HSE06@PBE predicts that rhombohedral molybdenum disulfide has a theoretical smallest direct gap of 2.433 eV.
DFT-PBEsol predicts that GaSc$_{2}$N$_{3}$ [I4/mmm, No. 139] has a theoretical bandgap energy of 0.4 eV.